When the reaction [C6H9]* + RuO4 → [C6H9]O2RuO2* at a full inhibitor layer of 1-hexyne (bound by BuCCH → C6H9* + ½ H2; 5.6 per nm²) on TiN(100) (clean surface) (at a gas pressure of 10 Pa, in a 1.78 nm² simulation cell) is calculated with transition-state theory on optB88-vdW//r2SCAN+rVV10 (remark: not checked against measurements; from a constrained structure, not a true saddle; its electronic state is in doubt; other bonds change too; the rate leaves out the wait in a deeper state, so may be far too fast; the top may be a constrained point on the way into the layer; with estimated vibrations), the log10(k_rev/s⁻¹) at 250 °C is -33.4 and the log10 of the reactive uptake coefficient at 250 °C is -0.1.
When the reaction Mo(CO)6 → Mo(CO)5* + CO on HfO2 (amorphous, 6.7 surface F per nm²) (at a gas pressure of 10 Pa, in a 1.19 nm² simulation cell) is calculated with transition-state theory on r2SCAN+rVV10 (remark: this method missed its lab check on sticking probabilities; one patch of a glass that a learned potential made; the slab has a lower form), the log10(k_rev/s⁻¹) at 250 °C is 8.8 and the log10 of the reactive uptake coefficient at 250 °C is -9.6.
We ran transition-state theory on optB88-vdW//r2SCAN+rVV10 on the reaction Ta(NtBu)(NMe2)3 → C10H26N4Ta* + H* (by C-H scission; Ta(NtBu)(NMe2)3 = (tert-butylimido)tris(dimethylamido)tantalum) at a full inhibitor layer of aniline (bound by aniline → C6H6N* + ½ H2; 5.4 per nm²), less one molecule per cell, on clean Cu(111) (at a gas pressure of 10 Pa, in a 1.48 nm² simulation cell) (remark: not checked against measurements; a product has no bond to the surface, and might desorb; with estimated vibrations) and found that its log10(k_rev/s⁻¹) at 250 °C is 3.1.